Simulation summary

DFT-r2SCAN gives the (100) surface plane of orthorhombic ZrNb$_{2}$VN$_{4}$ (space group Imm2, No. 44) (5.9-Å-thick slab) a density of states within about 0.2 eV of the Fermi level of 0.603 states/eV per atom.
optPBE-vdW gives the (100) surface plane of tetragonal La$_{2}$RuZn$_{4}$ (space group P4/nmm, No. 129) (10.6-Å-thick slab) a density of states within about 0.2 eV of the Fermi level of 0.543 states/eV per atom.
DFT-HSE06 gives the (010) surface plane of monoclinic La$_{2}$PdZn (space group P2$_{1}$/m, No. 11) (9.2-Å-thick slab) a density of states within about 0.2 eV of the Fermi level of 0.605 states/eV per atom.
DFT-r2SCAN predicts that tetragonal Ag$_{3}$Cu (space group P4/nmm, No. 129) has a density of states within about 0.2 eV of the Fermi level of 0.272 states/eV per atom.
DFT-r2SCAN predicts that the (0001) surface plane of trigonal Mn$_{2}$Ga$_{2}$Si (space group P-3m1, No. 164) (14.9-Å-thick slab) has a density of states within about 0.2 eV of the Fermi level of 0.497 states/eV per atom, a spin polarisation near the Fermi level of -53.93 % and a largest spin moment on one atom of 3.369 μB.
r2SCAN+SOC gives hexagonal Y$_{3}$PtIn$_{5}$ (space group P-62m, No. 189) a density of states within about 0.2 eV of the Fermi level of 0.262 states/eV per atom.
HSE03 predicts that the (001) surface plane of orthorhombic ScPtGe (space group Pnma, No. 62) (7.4-Å-thick slab) has a density of states within about 0.2 eV of the Fermi level of 0.399 states/eV per atom.
vdW-DF2 predicts that the (100) surface plane of tetragonal V$_{7}$Ge (space group I4/mmm, No. 139) (10.5-Å-thick slab) has a density of states within about 0.2 eV of the Fermi level of 1.385 states/eV per atom.